| Crystal | Space group | Case | Method | Remark | Result |
|---|---|---|---|---|---|
| wurtzite AlN with Lu on 16.7% of the cation sites | - | (0001) film at +2% biaxial strain, one quasi-random Al40Lu8N48 cell, single domain | PBEsol | not checked against measurements | C11 291 GPa; C12 119 GPa; C13 116 GPa; C33 223 GPa; C44 106 GPa |
| cubic scandium trialuminide (Al₃Sc) | Pm-3m, #221 | 1/6[11-2](111) slip, slip between atomic layers 2.38 Å apart, 2% in-plane biaxial compression | LDA on r2SCAN geometries | not checked against measurements | γ_usf with in-plane atomic positions held fixed and relaxation along the plane normal 620 mJ/m²; generalised stacking fault energy at complete slip, with relaxation restricted to the normal direction 573 mJ/m² |
| bare AlN(10-10) | - | band of the symmetric Si-C stretch of CH3 bonded to Si (mixed with the skeletal bend at Al bonded to four N; one mode per cell) at the reacting site after the step SiMe3(NMe2) → SiMe3* + NMe2*, 0.9 nm² supercell | PBEsol | the product may have lower forms | harmonic frequency 631 cm^-1 |
| a-Al₂O₃ surface at a coverage of 7.2 OH/nm² | - | band of the umbrella of CH3 bonded to Si (3 modes per cell) at the reacting site after the step O-H* + SiMe3(NMe2) → O-SiMe3* + HNMe2, 1.1 nm² supercell | r2SCAN+rVV10 | such values missed their lab check in r2SCAN+rVV10; one small patch, and a learned potential made the glass; the product may have lower forms | harmonic vibrational frequency of the band's lowest mode 1245 cm^-1; harmonic wavenumber of the highest mode in the band 1263 cm^-1; harmonic vibrational wavenumber for light polarised along the surface normal 1261 cm^-1; ω_harm (E ∥ surface) 1247 cm^-1 |
| rutile TiO2 | P42/mnm | interstitial H next to interstitial H, charge +1, spin 1/2, about C1 symmetry, nucleus: Ti with 6 O at 1.99 to 2.04 Å, with the most spin | DD-PBE0 on HSE06 geometries | hardly checked against measurements for such a metal; this charge is never the stable one; the orbital term is left out, and may be large | titanium-47 axial hyperfine parameter b, defined by A∥ = a + 2b 10.5 MHz |
| Cl-covered Si(001)-2×1 | - | reaction Si2H6(g) + Cl* → SiH3* + SiH3Cl(g) (exchange with a surface group; the two bonds swap partners) at a surface Ge atom next to Si, 2.36 nm² cell | transition-state theory on rev-vdW-DF2//r2SCAN+rVV10 | not checked against measurements | log10 r (r in s⁻¹ per free site), from the gas phase at 1 Torr and 400 °C -12.6; log10 r (r in s⁻¹ per free site), from the gas phase at 1 Torr and 600 °C -9.4; log10 r (r in s⁻¹ per free site), from the gas phase at 1 Torr and 800 °C -7.3; log10 r (r in s⁻¹ per free site), from the gas phase at 1 Torr and 1000 °C -5.8; log10 of the rate constant in s⁻¹ from the adsorbed state at 400 °C -4.2 |
| gas-phase dissociative ionization e⁻ + SnMe3(GeH3) → SnMe2(GeH3) + CH3⁺ + 2 e⁻ | - | - | PBE0-D3(BJ)//ωB97X-D3(BJ) | not checked against measurements | thermochemical threshold at 0 K 12.81 eV |
| CH₃ on Ni-terminated δ-Ni₂Si(100), axes b < a < c | - | - | rev-vdW-DF2 | this method missed its lab check on binding energies | harmonic Gibbs free energy of adsorption at 10 Pa and 200 °C -0.91 eV; harmonic Gibbs free energy of adsorption at 10 Pa and 300 °C -0.66 eV; harmonic Gibbs free energy of adsorption at 10 Pa and 400 °C -0.42 eV |
| SiH₂N(C(CH₃)(NCH₃))(CH₃)(ad) on the copper (111) crystal face | - | - | rev-vdW-DF2 | this method missed its lab check | formation energy (gas-phase reference states: CH₄, NH₃, SiH₄, H₂) 2.95 eV |
| bixbyite diindium trioxide | Ia-3, #206 | Al incorporated on the In sublattice neighboring C incorporated on the O sublattice (Al_In–C_O), charge +2, C1 symmetry, local vibrational mode: the 5th highest of 7, mainly a stretch of O-Al | r2SCAN | the structure may be metastable in r2SCAN | mode kinetic energy fraction on O at 1.77 Å from the defect's Al 0.71; kinetic energy distribution (KED) fraction for the Al atom in the defect 0.20; angle between ⟨110⟩ and the displacement of the defect Al atom 5 ° |
| gas-phase reaction MoCpEt(CO)3 → MoCpEt(CO)2 + CO | - | - | ωB97M(2)//PBE0-D3(BJ) | this method missed its lab check | DH_298 (bond dissociation enthalpy) 93.4 kJ mol⁻¹ |
| gaseous OsH3⁺ | - | cation of: osmium trihydride | ωB97M-V//ωB97X-D3(BJ) | - | 2S+1 (ground state) 3 |
| amorphous InGaZnO₄ with a low mass density of 5.53 g cm⁻³ | - | O atom (bonded to 2 In and 1 Ga; to 2 In and 2 Ga without the defect; 3.04 Å from the defect) at interstitial H (charge -1; as H on metal; nearest metals In at 1.9 Å, In at 2.3 Å, Ga at 3.2 Å, In at 3.2 Å and In at 3.3 Å) | HSE06 on r2SCAN geometries | such values missed their lab check; a learned potential made the glass; usually not the lowest form at this charge | ¹⁷O quadrupole coupling C_Q (eQV_zz/h) 4.34 MHz |
| HCOO* on Mo(110) with C5H5 preadsorbed at 2.3 nm⁻² | - | 1.75 nm² surface supercell | RPBE//rev-vdW-DF2 | the same calculation in rev-vdW-DF2 missed its lab check on clean surfaces; the clean surface's cell may differ in width | adsorption energy penalty vs. the clean surface (positive = weaker binding) 0.18 eV |
| amorphous In-Ga-Zn oxide (In:Ga:Zn = 3:1:1) | - | In atom (bonded to 5 O; 2.69 Å from the defect) at interstitial H (charge -1; as H on metal; nearest metals In at 1.9 Å, In at 2.0 Å, In at 2.7 Å, Zn at 2.9 Å and In at 3.2 Å) | r2SCAN | not checked against measurements; a learned potential made the glass; usually not the lowest form at this charge; includes a lasting rearrangement of the glass; without the cell's charged background, about 0.2 eV higher per unit of positive charge; with the core hole its sign may differ | initial-state indium 1s core-electron binding energy minus its mean value in the film without defects 0.19 eV; initial-state contribution to the In 1s binding energy shift, referenced to the same atom with no defect present 0.07 eV |
| Sc-doped wurtzite GaN with Sc on 41.7% of cation sites | - | (0001) film, equibiaxial strain -1%, one SQS realization, cell contents Ga₂₈Sc₂₀N₄₈ | r2SCAN+rVV10 | - | volume/cation 24.73 Å³; axial ratio 1.590; ⟨u⟩ 0.3845; mean of the two in-plane normal stresses (positive in tension) -2.7 GPa |
| amorphous SiO₂ with 4.1×10¹⁴ OH/cm² | - | reaction O-H* + Hf(OtBu)4 → O-Hf(OtBu)3* + tBuOH (Hf(OtBu)4 = tetrakis(tert-butoxo)hafnium) at a full inhibitor layer of acetic acid (bound by AcOH + OH* → C2H3O2* + H2O; 3.4 per nm²), cell footprint 1.45 nm², gas pressure set to 10 Pa | transition-state theory on r2SCAN+rVV10 | not checked against measurements; an unconfirmed saddle; one patch of a glass that a learned potential made; the separated products may be too high; the slab has a lower form; with estimated vibrations | log10 of the net rate per site in s⁻¹ at 150 °C, ignoring competing reactions -0.7; log10 of the net rate per site in s⁻¹ at 250 °C, ignoring competing reactions -1.7; log10 of the net rate per site in s⁻¹ at 350 °C, ignoring competing reactions -2.4 |
| cubic wolfram (W) | Im-3m, #229 | V_W-mediated Ag_W diffusion, path: the lowest for long-range travel | PBEsol | this method missed its lab check | minimum eigenvalue of ΔPij = Pij(saddle) − ⟨Pij(ground state)⟩, averaged over orientations, P being the elastic dipole tensor (positive for expansion) -3.6 eV; ΔP2 (ΔP1 ≤ ΔP2 ≤ ΔP3), principal values of the saddle-point elastic dipole minus the orientation-averaged ground-state dipole, positive = expansive 2.7 eV; max. principal value of the migration dipole tensor, transition state minus orientational average of the ground state (> 0 for expansion) 5.9 eV |
| trigonal yttrium oxide fluoride | - | Si incorporated on the O sublattice (Si_O) | DD-RSH-CAM | this charge state isn't settled | distance between Si and its nearest neighbor Y in the -4 charge state 2.56 Å; displacement of Si from the lattice site in charge state -4 0.66 Å |
| hexagonal elemental magnesium (Mg) | P6₃/mmc, #194 | (0001) I3 (T2) stacking fault | PBEsol on r2SCAN geometries | not checked against measurements | fault energy per unit area 41.2 mJ/m² |
| antipolar orthorhombic (Pbca) HfO2 with V on 12.5% of the cation sites and compensating vacancies on 3.12% of the cation sites | - | stress-free, one quasi-random Hf27V4O64 cell | LDA | not checked against measurements | short lattice constant of the pseudocubic cell 4.895 Å; intermediate pseudocubic lattice constant 4.982 Å; largest pseudocubic lattice parameter 5.137 Å |
| the reaction CH3C(CH2)CH3* → CH3C(CH2)CH2* + H* on Ru(0001) | - | - | RPBE//rev-vdW-DF2 | not checked against measurements | reaction energy for separately adsorbed reactants and products -0.26 eV |
| neutral H atom interacting with a neutral Fe atom in vacuum | - | lowest-energy state found, with respect to the isolated atoms | scalar-relativistic PBE0 | not checked against measurements | two-body interaction energy at 1.2 Å separation -0.789 eV; two-body interaction energy at 1.3 Å separation -1.493 eV |
| trigonal niobium subnitride (Nb₂N) | P-31m, #162 | vacancy-mediated migration of W, substitutional on the Nb site, paired with V_Nb | PBEsol on r2SCAN geometries | the same calculation in r2SCAN missed its lab check | diffusion activation energy at constant vacancy concentration 3.54 eV |